Calculated properties

r2SCAN+rVV10 run on In2GaBSb4 (Pm) finished: computed band gap = 0.00 eV
HSE06 run on HfTi3C2As2 (P3m1) finished: computed band gap = 0.00 eV
PBEsol run on Sr2ZnGa2 (C2/m), (010) surface, t_film = 7.1 Å finished: computed band gap = 0.00 eV
HSEsol run on L12 UAl3 (remark: not the ground state) finished: computed band gap = 0.00 eV [observed: band gap = 0 eV (a metal, no gap)]
LDA run on TaGe (F-43m) finished: computed band gap = 0.00 eV
HSEsol run on Li2H6PtO6 (P-3), two-dimensional crystal, 1 monolayer finished: computed band gap = 4.95 eV
HSE06 run on La2NiSn4 (Amm2), (110) surface, 4.8 Å film finished: computed band gap = 0.00 eV
HSE06 run on ordered Cd0.25Zn0.75S0.75Te0.25 (Cm) finished: computed band gap = 1.20 eV
r²SCAN run on NdTiGe (P4/nmm) finished: computed band gap = 0.00 eV
WC run on Hf3Pd5 (P4/mmm) finished: computed band gap = 0.00 eV
PBEsol run on Ga-III (I4/mmm), (001) surface, t_film = 11.2 Å finished: computed band gap = 0.00 eV [observed: bulk Ga (Cmce): band gap = 0 eV (a metal, no gap)]
HSEsol+SOC run on ScZrZn2 (P4/mmm) finished: computed band gap = 0.00 eV
HSE06 run on IrCo7Ni2 (C2/m), (100) surface, t_film = 12.5 Å finished: computed band gap = 0.00 eV
r²SCAN run on Ru2Co (P-3m1), (0001) surface, 6.3 Å film finished: computed band gap = 0.00 eV
LDA run on Mg2Zn3SSe4 (Cm), (010) surface, 8.1 Å film finished: computed band gap = 2.18 eV
OFR2 run on Y4AgIn (P4/mmm) finished: computed band gap = 0.00 eV
r²SCAN run on Ca5Au4In (P4/mmm) finished: computed band gap = 0.00 eV
r2SCAN+rVV10 run on In2O3 (C2/m) finished: computed band gap = 1.12 eV [observed: In2O3 (cubic, Ia-3): band gap = 2.8 eV (direct)]
HSE06 run on Tl2MnSnCl6 (R-3), (11-20) surface, t_film = 11.1 Å (remark: not the ground state) finished: computed band gap = 3.43 eV
GAM run on Mo3Ir (Pm-3n) finished: computed band gap = 0.00 eV [observed: band gap = 0 eV (a metal, no gap)]
BEEF-vdW run on LaCu2SnSb (P4/nmm), (110) surface, 6.6 Å film finished: computed band gap = 0.00 eV
HSE06 run on Cs2HfCl4Br2 (C2/m), (100) surface, t_film = 12.7 Å finished: computed band gap = 5.07 eV
r²SCAN run on CrCdO6I (P312), (11-20) surface, 10.2 Å film (remark: not the ground state) finished: computed band gap = 1.02 eV
SCAN run on In3Ga2ScN6 (Pmm2) finished: computed band gap = 1.04 eV